DFT results

| Crystal | Symmetry | System | Theory | Remark | Result |
|---|---|---|---|---|---|
| Ga4TeS3 | #8 | Bi_Te defect, 1 in 4 | r²SCAN+D3(BJ) | - | lattice parameter along the a axis 16.52 Å; b-axis lattice constant 3.646 Å; cell length c 6.462 Å; average of the 3 shortest interatomic distances from the doping site 2.718 Å; volumetric strain based on volume per atom 0.261 % |
| Sc2Ni9Ga | #123 | Zn_Ni defect (site 3 of 4), 1 in 36 | r²SCAN | - | lattice parameter along the a axis 3.668 Å; cell length c 10.71 Å; average of the 12 shortest interatomic distances from the doping site 2.625 Å; volumetric strain based on volume per atom 0.495 % |
| CrHfCN | P4/mmm | W substituting for Hf, 1 in 8 | r²SCAN | - | lattice parameter along the a axis 3.157 Å; cell length c 4.319 Å; average of the 6 shortest interatomic distances from the doping site 2.142 Å; volumetric strain based on volume per atom -1.268 % |
| Sn2Si4C5Ge | #3 | - | HSE06 | - | lattice parameter along the a axis 4.766 Å; b-axis lattice constant 4.767 Å; cell length c 7.405 Å |
| HNiOF | #160 | - | r²SCAN | - | lattice parameter along the a axis 3.068 Å; cell length c 14.13 Å |
| B2 RhIn | - | Ni_Rh defect, 12.5% Ni | r²SCAN | - | lattice parameter along the a axis 3.196 Å; average of the 8 shortest interatomic distances from the doping site 2.745 Å; volumetric strain based on volume per atom -0.743 % |
| Nb4Cr4CN3 | #38 | - | r²SCAN | - | lattice parameter along the a axis 3.022 Å; b-axis lattice constant 6.052 Å; cell length c 14.70 Å |
| Cd3HgTe4 | #121 | Al_Cd defect (site 2 of 2), 1 in 15 | r²SCAN | - | lattice parameter along the a axis 6.554 Å; cell length c 13.15 Å; average of the 4 shortest interatomic distances from the doping site 2.662 Å; volumetric strain based on volume per atom -0.012 % |
| quadruple perovskite SrFe4Cu3O12 | Im-3 | Mn substituting for Cu, 1 in 6 | r²SCAN | doubtful | lattice parameter along the a axis 7.308 Å; average of the 4 shortest interatomic distances from the doping site 1.913 Å; volumetric strain based on volume per atom 1.141 % |
| CaAu4Cd2 | #139 | Ni_Au defect, 1 in 16 | r²SCAN | - | lattice parameter along the a axis 7.121 Å; cell length c 5.537 Å; average of the 11 shortest interatomic distances from the doping site 2.920 Å; volumetric strain based on volume per atom -1.260 % |
| K2NaTlI4 | P2/m | - | HSE06 | - | lattice parameter along the a axis 8.543 Å; b-axis lattice constant 4.936 Å; cell length c 8.601 Å |
| RhCu2Al4 | Cmmm | Mn substituting for Cu, 1 in 8 | PBEsol | - | lattice parameter along the a axis 5.991 Å; b-axis lattice constant 8.131 Å; cell length c 4.066 Å; average of the 12 shortest interatomic distances from the doping site 2.620 Å; volumetric strain based on volume per atom -0.168 % |
| Hf4CN | #109 | - | r²SCAN | - | lattice parameter along the a axis 7.586 Å; cell length c 6.597 Å |
| HfNiGe2 | #129 | - | r²SCAN | - | lattice parameter along the a axis 3.793 Å; cell length c 8.777 Å |
| InCrS3 | - | Cl_S defect (next to 1 Cr and 2 In) in a sheet, 1 in 12 | r²SCAN | - | lattice parameter along the a axis 3.728 Å; b-axis lattice constant 6.216 Å; height difference Δz between the highest and lowest atoms 7.079 Å; average of the 3 shortest interatomic distances from the doping site 2.780 Å; areal strain based on area per atom 0.330 % |
| Sc2Ag3Ga2 | #12 | Hg_Ga defect, 1 in 8 | r²SCAN | - | lattice parameter along the a axis 4.147 Å; b-axis lattice constant 19.13 Å; cell length c 3.252 Å; average of the 11 shortest interatomic distances from the doping site 2.907 Å; volumetric strain based on volume per atom 1.454 % |
| Pb2CdTe3 | #164 | - | HSE06 | - | lattice parameter along the a axis 4.508 Å; cell length c 11.01 Å; calculated density 7.794 g/cc; mean nearest-neighbour distance 3.152 Å; minimum nearest-neighbour distance 3.074 Å |
| antiperovskite Y3AlC | - | B_C defect, 1 in 8 | r²SCAN | - | lattice parameter along the a axis 4.904 Å; average of the 6 shortest interatomic distances from the doping site 2.487 Å; volumetric strain based on volume per atom 0.995 % |
| Sr2Pd4SnSb3 | #115 | - | r²SCAN | - | lattice parameter along the a axis 4.630 Å; cell length c 10.87 Å |
| Sc3Zr5N8 | #166 | - | r²SCAN | - | lattice parameter along the a axis 6.436 Å; cell length c 15.77 Å |
| Nb4Cu3 | #65 | Mo_Nb defect (15-fold site), 1 in 16 | r²SCAN | - | lattice parameter along the a axis 4.935 Å; b-axis lattice constant 8.540 Å; cell length c 5.015 Å; average of the 15 shortest interatomic distances from the doping site 2.947 Å; volumetric strain based on volume per atom -0.652 % |
| Y2Pd6P3 | #157 | As_P defect, 1 in 9 | r²SCAN | - | lattice parameter along the a axis 7.254 Å; cell length c 4.148 Å; average of the 5 shortest interatomic distances from the doping site 2.489 Å; volumetric strain based on volume per atom 0.830 % |
| In2AsSb | #6 | P_Sb defect (site 3 of 3), 1 in 6 | r²SCAN | - | lattice parameter along the a axis 6.278 Å; b-axis lattice constant 4.439 Å; cell length c 13.32 Å; average of the 4 shortest interatomic distances from the doping site 2.589 Å; volumetric strain based on volume per atom -2.609 % |
| Y3MnAl3Ge2 | #189 | - | r²SCAN | not the ground state | lattice parameter along the a axis 6.952 Å; cell length c 4.241 Å; calculated density 5.125 g/cc; mean nearest-neighbour distance 2.754 Å; minimum nearest-neighbour distance 2.664 Å |
| LiFeTi2O6 | #146 | Na_Li defect, 1 in 4 | r²SCAN | not the ground state | lattice parameter along the a axis 5.059 Å; cell length c 13.82 Å; average of the 6 shortest interatomic distances from the doping site 2.255 Å; volumetric strain based on volume per atom 1.605 % |
| CdSnPAs | #24 | Sb_As defect, 1 in 8 | r²SCAN | - | lattice parameter along the a axis 6.027 Å; b-axis lattice constant 6.097 Å; cell length c 11.87 Å; average of the 4 shortest interatomic distances from the doping site 2.771 Å; volumetric strain based on volume per atom 1.359 % |
| Sn4PtS9Se | #8 | - | r²SCAN+D3(BJ) | - | lattice parameter along the a axis 22.20 Å; b-axis lattice constant 3.658 Å; cell length c 8.659 Å; lattice parameter β (conventional cell) 105.1 degrees |
| K2FeGeTe4 | #121 | - | r²SCAN | - | lattice parameter along the a axis 8.596 Å; cell length c 7.121 Å |
| TiTaCo2Al4 | #99 | - | r²SCAN | - | lattice parameter along the a axis 3.830 Å; cell length c 7.842 Å |
| VRu2Si | #123 | Cr_V defect, 1 in 8 | r²SCAN | - | lattice parameter along the a axis 4.160 Å; cell length c 2.967 Å; average of the 8 shortest interatomic distances from the doping site 2.576 Å; volumetric strain based on volume per atom 0.017 % |
| RuAl2 | Fddd | Hf substituting for Al, 1 in 16 | r²SCAN | - | lattice parameter along the a axis 4.752 Å; b-axis lattice constant 8.026 Å; cell length c 8.908 Å; average of the 10 shortest interatomic distances from the doping site 2.739 Å; volumetric strain based on volume per atom 3.003 % |
| Ni8Al | I4/mmm | - | r²SCAN | - | lattice parameter along the a axis 7.415 Å; cell length c 3.505 Å |